1. D023 ZrAl3 (I4/mmm), neutral Zr-on-Al antisite (site 1 of 3), 40-atom cell, Al-rich: PBEsol formation energy E_f 3.84 eV
2. SbSeI (Pnma), neutral F interstitial, 24-atom cell, from the pure elements: r2SCAN+D3(BJ) formation energy E_f -1.66 eV
3. β-manganese pyrovanadate, neutral Va_O (2-fold site), 33 atoms per supercell, pure elements as reference: PBE formation energy E_f 3.97 eV
4. Ta3NbC4 (Pm-3m), neutral C vacancy (next to 6 Ta), 32-atom cell, from the pure elements: PET-OMat-S (machine-learned potential) formation energy E_f 0.41 eV
5. Bi2O2S (P-3m1), neutral Bi interstitial, 30-atom cell, from the pure elements: PBEsol formation energy E_f 4.15 eV
6. In2GaAs2Sb (No. 156), neutral Sb_As (site 2 of 4), 36 atoms per supercell, pure elements as reference: PBEsol formation energy E_f 0.37 eV
7. GeTi3O8 (No. 12), neutral V_Ge, 48 atoms per supercell, pure elements as reference: r2SCAN formation energy E_f 11.37 eV
8. TaW2MoN4 (No. 156), neutral V_Mo, 32 atoms per supercell, pure elements as reference: PET-OMat-S (machine-learned potential) formation energy E_f 1.38 eV